DFT results

[HSE06 ΔSCF on r2SCAN+rVV10 geometries] clean (001)-oriented monoclinic ZrO2 surface, surface Zr atom (bonded to 5 O, and to O of the adsorbate; 0.9 Å below the adsorbate-free surface's top heavy atom) beside reacted MeOH (split into CH3O (on Zr) and H (on O)), adsorbate coverage of 0.93 per nm² (remark: its lab check passed, but had no case like this; the surface is metastable, as it has a lower form; other products may be lower; less sure for a transition metal in a compound): Zr 3d5/2 chemical shift referenced to the substrate's own Zr 3d5/2 line = 0.00 eV
[PBEsol ΔSCF on r2SCAN+rVV10 geometries] β-Si3N4(0001) with 6.0 NH2 and 6.0 NH per nm², Zr atom (in a molecule with no bond to the surface; bonded to 4 N) of intact adsorbed Zr(NMe2)4, coverage 0.67 per nm² (remark: not checked against measurements; less sure for a transition metal in a compound): Zr 3d5/2 core-level shift vs. Zr bonded to 4 N in gas-phase Zr(NMe2)4 = -0.62 eV
[r2SCAN ΔSCF on r2SCAN+rVV10 geometries] (101) face of alpha-cristobalite SiO2 carrying 4.9 hydroxyls per square nanometre as single silanols, Zr atom (in C6H17N3Zr; bonded to 3 N and C, and to 2 O of the surface) of the adsorbed product of the step O-Zr(NMe2)3* + O → O-Zr(NMe2)2(NMeCH2)* + OH (earlier: Zr(NMe2)4 binds at O-H and loses NMe2 as HNMe2), adsorbate coverage of 0.61 per nm² (remark: not checked against measurements; the product may have lower forms; less sure for a transition metal in a compound): Zr 3d5/2 core-level shift vs. Zr bonded to 4 N in gas-phase Zr(NMe2)4 = 0.77 eV, initial-state part of the Zr 3d5/2 shift (relative to Zr bonded to 4 N in gaseous Zr(NMe2)4) = 1.31 eV, final-state (screening) part of the Zr 3d5/2 shift (relative to Zr bonded to 4 N in gaseous Zr(NMe2)4) = -0.54 eV
[PBEsol ΔSCF on r2SCAN+rVV10 geometries] AlN(10-10) with coadsorbed OH and H, one on each first-layer Al and N atom, respectively, Zr atom (bonded to 4 Cl, and to 2 O of the surface) of intact adsorbed ZrCl4, adsorbate coverage of 1.08 per nm² (remark: not checked against measurements; the surface is metastable, as it has a lower form; less sure for a transition metal in a compound): XPS chemical shift of Zr 3d5/2 vs. Zr bonded to 4 Cl in ZrCl4(g) = -2.26 eV
[HSE06 ΔSCF on r2SCAN+rVV10 geometries] a-InGaZnO4 (6.9 OH/nm²), Zr atom (in C4H13N2OZr; bonded to O and 2 N, and to 2 O of the surface) of the adsorbed product of the step O-Zr(NMe2)3* + H2O → O-Zr(NMe2)2(OH)* + HNMe2 (earlier: Zr(NMe2)4 binds at O-H and loses NMe2 as HNMe2), adsorbate coverage of 0.86 per nm² (remark: not checked against measurements; one small patch, and a learned potential made the glass; the surface is metastable, as it has a lower form; the product may have lower forms; less sure for a transition metal in a compound): Zr 3d5/2 core-level shift vs. Zr bonded to 4 N in gas-phase Zr(NMe2)4 = 0.74 eV